{"formula": "cadmium-doped wurtzite ZnO (8.33% of cation sites)", "case": "(0001) film, 0% biaxial strain, one Zn₄₄Cd₄O₄₈ SQS, single-domain", "xc": "r2SCAN+rVV10", "frozen-ion piezoelectric stress coefficient e33 [C/m2]": -0.68, "internal-relaxation part of the piezoelectric stress coefficient e33 [C/m2]": 2.05, "clamped-ion elastic modulus C33 [GPa]": 302}
{"formula": "amorphous indium gallium zinc oxide with an atomic ratio of In:Ga:Zn = 5:1:6", "case": "O atom (bonded to 3 In and 1 Ga; 3.87 Å from the defect) at an O vacancy (charge 0; the missing O was bonded to 3 In; nearest metals In at 1.5 Å, In at 2.2 Å, In at 2.6 Å, In at 3.5 Å and Zn at 3.5 Å)", "xc": "r²SCAN", "remark": "such values missed their lab check; a learned potential made the glass; includes a lasting rearrangement of the glass; the sign means little, as η is near 1", "C_Q(¹⁷O) [MHz]": 1.85, "electric field gradient asymmetry parameter": 0.94}
{"formula": "reaction of SiH₃N(CH₃)₂ with (CH₃)₂NNH₂ to form SiH₃NHN(CH₃)₂ and HN(CH₃)₂ in the gas phase", "xc": "CCSD(T)//ωB97X-D3(BJ)", "remark": "the same calculation in ωB97M-V missed its lab check on activation energies", "activation enthalpy ΔH‡ at 298 K for the singlet pathway from isolated reactants [kJ/mol]": 92.0}
{"formula": "alpha-quartz GeO₂", "case": "F–Y defect pair (FO–YGe), defect charge -1, electron spin 1/2, point symmetry ~C1", "xc": "DD-PBE0 on HSE06 geometries", "remark": "this charge is never the stable one", "spin population summed over all F atoms [electrons]": 0.13, "spin population summed over all Ge atoms [electrons]": 0.50, "spin population summed over all O atoms [electrons]": 0.33, "spin population summed over all Y atoms [electrons]": 0.04}
{"formula": "complex of MoO₂ClF with BCl₂F formed when MoO₂F₂ and BCl₃ exchange ligands in the gas phase", "case": "total electron spin 0", "xc": "r2SCAN-D4//ωB97X-D3(BJ)", "remark": "not checked against measurements", "H(298 K) − ΣH(free reactants, 298 K) [kJ/mol]": -64.5}
{"formula": "hydroxylated m-HfO₂(1̄11) surface (OH coverage: 2.3 nm⁻² terminal, 2.3 nm⁻² bridging)", "case": "band of the bend of OH bonded to two Hf (mixed with the Hf-O stretch of OH bonded to two Hf; the lower in wavenumber of 2 such; one mode per cell) at the reacting site before the step O-HfCl3* + H2O → O-HfCl2(OH)* + HCl (earlier: HfCl4 binds at O-H and loses Cl as HCl), computational cell 1.3 nm² in area", "xc": "PBEsol", "remark": "not checked against measurements", "IR intensity per cell with the field normal to the surface [km/mol]": 29}
{"formula": "Ru substituting for Si at the coincidence interface of Si-terminated CoSi2(111) with Ru(0001)", "case": "1 solute per 0.86 nm², 7:13 surface unit cell match, twist angle 5.2°, Ru strain 2% and 2%", "xc": "RPBE", "remark": "not checked against measurements; an idealized interface, with no sites tried inside the Ru; the solute relaxes over 1 Å off that site", "segregation energy at the most stable site, relative to a substitutional site in bulk CoSi₂ (negative = favorable segregation) [eV]": -0.27}
{"formula": "the reaction CH3CH2CH2* → CH3CHCH2* + H* on Al/Cu-terminated θ-CuAl2(101)", "xc": "harmonic transition-state theory on rev-vdW-DF2", "remark": "this method missed its lab check on barriers", "log₁₀ of the forward rate constant kf (s⁻¹) at 200 °C": 1.1, "log₁₀ of the forward rate constant kf (s⁻¹) at 300 °C": 3.1, "log₁₀ of the forward rate constant kf (s⁻¹) at 400 °C": 4.5, "lg(k_rev/s⁻¹) at 300 °C, site-normalised, unit coverages": 8.5}
{"formula": "hafnon (HfSiO₄)", "case": "P–vacancy defect pair (PSi–VHf), in the q = -1 charge state", "xc": "r²SCAN", "atoms-in-molecules (AIM) charge of one hafnium atom 4.1 Å from the defect's center [e]": 2.73, "atoms-in-molecules (AIM) charge of one oxygen atom 4.1 Å from the defect's center [e]": -1.44, "atoms-in-molecules (AIM) charge of one hafnium atom 5.5 Å from the defect's center [e]": 2.71}
{"formula": "Ru", "sg": "P6₃/mmc, hexagonal", "case": "interstitial H paired with F sitting off-centre in the Ru vacancy, supercell of 96 sites, d(F–H) = 2.04 Å, no host neighbors in common, CN(F–Ru) = 4, CN(H–Ru) = 3", "xc": "r²SCAN", "relaxation volume change ΔV_rel on pairing [Å³]": -0.8, "maximum displacement d_max of the host atoms [Å]": 0.07, "net Bader charge of fluorine [e]": -0.70, "shortest fluorine-ruthenium distance [Å]": 2.26, "F off-site displacement [Å]": 0.74, "net Bader charge of hydrogen [e]": -0.15}
{"formula": "gas-phase dissociative electron attachment e⁻ + BMe3(thf) → BMe2(thf) + CH3⁻", "case": "thf: tetrahydrofuran", "xc": "B2GP-PLYP-D3(BJ)//ωB97X-D3(BJ)", "remark": "not checked against measurements", "thermochemical threshold at 0 K [eV]": 4.20}
{"formula": "layered hexagonal AlN co-doped with 16.7 cat% Ca and 16.7 cat% Ti, held flat", "case": "epitaxially strained to the (0001) plane of the wurtzite phase at -3% biaxial strain, single Al₃₂Ca₈Ti₈N₄₈ SQS", "xc": "r2SCAN+rVV10", "remark": "the same calculation in HSE06 missed its lab check", "computed band gap Eg (counting any defect levels) [eV]": 1.24}